Formula & Symmetry & Case & Method & Result \\
\hline
Rb2SrCd2S4 & C2/m & -1% biaxial strain in the (001) plane & r2SCAN meta-GGA & lowest q = 0 optical phonon frequency ν$_{opt}$ (minus sign if imaginary) 48.16 1/cm; ⟨ε$_∞$⟩ 4.085; static refractive index n(0) averaged over directions 2.021 \\
Mo1 O2 Pb1 & C2/m & - & LDA+SOC & mean density of states in a window of roughly ±0.4 eV centred on E$_F$ 0.624 states/eV per atom; maximum atom-resolved spin moment 1.664 Bohr magnetons; maximum absolute site-resolved orbital moment m$_{orb}$ 0.056 Bohr magnetons \\
rhombohedral Sb & R$\bar{3}$m & biaxial ε$_∥$ = +0.5%, (11$\bar{2}$0) plane & DFT-LDA & lowest q = 0 optical phonon frequency ν$_{opt}$ (minus sign if imaginary) 102.1 1/cm \\
Ba1 Bi2 Mn2 O1 & P4/mmm & - & DFT-LDA & mean density of states in a window of roughly ±0.4 eV centred on E$_F$ 0.560 states/eV per atom; maximum atom-resolved spin moment 3.227 Bohr magnetons \\